Computed values

AlGa4InP6 [P3m1], V_Ga⁰ (site 1 of 4), 36-atom supercell by DFT-PBE (remark: doubtful: the moment doesn't fit the electron count, so bands are partly filled on this k-mesh) -> total spin moment ms of the cell 0.851 μB, maximum local spin moment 0.092 μB
B3PSb2 [P3m1], V_Sb⁰ (site 1 of 2), +1% biaxial strain in the (0001) plane (cubic {111}), 54-atom supercell by DFT-PBE -> total spin moment ms of the cell 1 μB, maximum local spin moment 0.591 μB
β-Si3N4 [P6_3/m], Ge_N (site 1 of 2), 1 out of 16 by PBE+D3(BJ) (remark: doubtful) -> total spin moment ms of the cell 0.500 μB, maximum local spin moment 0.159 μB
ZnO [Immm], V_Zn⁰, 32-atom simulation cell, -1% equibiaxial strain parallel to (110) by PBE+D3(BJ) (remark: doubtful: the moment doesn't fit the electron count, so bands are partly filled on this k-mesh) -> total spin moment ms of the cell 1.894 μB, maximum local spin moment 0.112 μB